Calculated properties

SOGGA run on ZnRhTe (No. 216), cell parameters taken from MnRhTe finished: density of states N(E) averaged over approximately EF ± 0.2 eV = 0.445 states/eV per atom, mean Fermi velocity ⟨vF⟩ = 6.597 10⁵ m/s, GH = 21.55 GPa, E_VRH = 61.43 GPa, C11 = 162.9 GPa, C12 = 124.8 GPa
rev-vdW-DF2 run on V5Ru3 (No. 123), (001) biaxial strain, ε = +1.5% finished: density of states N(E) averaged over approximately EF ± 0.2 eV = 1.136 states/eV per atom
TASK run on chromium monocarbide (No. 141), cell parameters taken from CrB (remark: doubtful: a control may not isolate what it is meant to, or may not be quite as described) finished: density of states N(E) averaged over approximately EF ± 0.2 eV = 0.538 states/eV per atom, DOS spin polarization near EF = 4.49 %, largest atomic spin magnetic moment = 2.290 Bohr magnetons
DFT-r2SCAN run on MgTi2Pt4Zn (No. 166) finished: density of states N(E) averaged over approximately EF ± 0.2 eV = 0.637 states/eV per atom
DFT-r2SCAN run on CdZn2BiSb (P-3m1), -1% biaxial strain in the (0001) plane finished: density of states N(E) averaged over approximately EF ± 0.2 eV = 0.293 states/eV per atom, strain energy Es = 1.673 meV per atom, average in-plane stress (tensile positive) = -0.969 GPa
DFT-r2SCAN run on Y3Ir2AgIn3 (No. 189), pressure: 2 GPa finished: density of states N(E) averaged over approximately EF ± 0.2 eV = 0.597 states/eV per atom
DFT-PBEsol run on Pd5Hg (No. 123) (remark: doubtful) finished: density of states N(E) averaged over approximately EF ± 0.2 eV = 1.365 states/eV per atom
mBEEF run on Ti2Ga (No. 63) (remark: doubtful: the average over energy may be far from the value at the Fermi level itself, and can even change the other way) finished: density of states N(E) averaged over approximately EF ± 0.2 eV = 0.889 states/eV per atom